formula  case  method  remark  result
gaseous dmamp  name: 1-dimethylamino-2-methyl-2-propoxyl radical  binary-encounter-Bethe (BEB) theory on Hartree-Fock orbitals with an ωB97M-V threshold  not checked against measurements  total electron-impact ionization cross section Q_ion(8 eV) 0.0105 Å²; total electron-impact ionization cross section Q_ion(10 eV) 0.251 Å²; total electron-impact ionization cross section Q_ion(12 eV) 0.581 Å²; total electron-impact ionization cross section Q_ion(15 eV) 1.60 Å²; total electron-impact ionization cross section Q_ion(20 eV) 5.27 Å²; total electron-impact ionization cross section Q_ion(30 eV) 11.4 Å²
AlAs (aluminum arsenide)  Ta atom occupying an Al lattice site, neutral, 2 unpaired electrons, 1e20 defects/cm³, 300 K, relaxation-time approximation  r2SCAN + T-matrix and Boltzmann transport  this method missed its lab check; leaves out scattering by the defect's spin or reorientation  frequency below which phonons contribute 50% of κ_L 2.6 THz; phonon mean free path at 50% cumulative thermal conductivity 99 nm
tetragonal TiIr  r2SCAN structure  LAK  the lattice has imaginary phonons at 295 K in one or more functionals  ⟨v_F⟩ 5.58 ×10⁵ m/s
ligand redistribution Si(OCH3)4(g) + SiH2Cl2(g) → SiCl(OCH3)3(g) + SiH2ClOCH3(g)  -  CCSD(T)//ωB97X-D3(BJ)  not checked against measurements  298 K reaction enthalpy -3.9 kJ/mol
unsupported 5-cation-layer HfO2 (101) slab cleaved from the tetragonal P42/nmc phase  indexed on a 3.6 × 3.6 × 5.2 Å cell, with 1 × (3 O replaced by 2 N) on each face per 45 Å² cell  r2SCAN+rVV10  not checked against measurements; it may have no barrier to the lower form; only metastable  mean bond distance from surface O to its 4 nearest-neighbor cations 2.17 Å; average Bader charge of 4-fold coordinated surface O -1.34 e
gaseous LaH2(NH2)  name: amidodihydridolanthanum  ωB97X-D3(BJ)  -  zero-point energy E_ZP 0.877 eV; harmonic frequency of the softest vibrational mode 162 1/cm; maximum harmonic vibrational wavenumber 3608 1/cm
a-SiN:H with 20 at.% H (Si44N62H26 model)  reaction Si-H + HF → Si-F + H2 of one molecule with one Si-H bond, at one 1.48 Å bond picked for a low transition state, with the attacked Si bonded to H at 1.48, N at 1.69, N at 1.72 and N at 1.78 Å, and the leaving H to 1 Si  PBE0-D3(BJ) on r2SCAN+rVV10 geometries  not checked against measurements; the glass is a bond-switching model  relative energy ΔE of the reactant complex (free gas + empty glass = 0) -0.80 eV
gas-phase reaction Al(C2H5)2(dmap) → Al(CH3N(CH2)CH2CH(CH3)O)(C2H5) + C2H6  dmap: 1-dimethylamino-2-propoxide  r2SCAN-D4//PBE0-D3(BJ)  the same calculation in ωB97M-V missed its lab check on main-group barriers  ΔH‡_298 (single step) 206.2 kJ/mol